Calculated properties

## Si dangling bond back-bonded to two N and one O near the Si₄O₅N₂/Si(001) interface, 4.1 Å into the amorphous Si4O5N2 from interface 1, total charge 0, reaction: Si-H + HCl → Si-Cl + H2
HISS results
remark: one path at one site in one model; not checked against measurements
E_rel of the initial state (ref. charge-neutral passivated site alone and free HCl): 0.59 eV
energy of the transition state with respect to a lone neutral passivated site and a free HCl molecule: 1.38 eV
energy of the final configuration relative to an isolated uncharged passivated centre and one HCl molecule in vacuum: 0.70 eV
reaction energy from isolated reactants to isolated products: 0.54 eV

## Si dangling-bond defect (nearest neighbors: two O, one Si) near the Si₀.₇₅Ge₀.₂₅(110)/SiO₂ interface with the Si₀.₇₅Ge₀.₂₅ epitaxially strained to Si, 1.4 Å into the amorphous SiO2 from interface 1, total charge 0, reaction: Si-H + HCl → Si-Cl + H2
r2SCAN results
remark: one path at one site in one model; not checked against measurements
E_rel of the initial state (ref. charge-neutral passivated site alone and free HCl): 0.31 eV
energy of the transition state with respect to a lone neutral passivated site and a free HCl molecule: 1.58 eV
reaction energy from isolated reactants to isolated products: -0.46 eV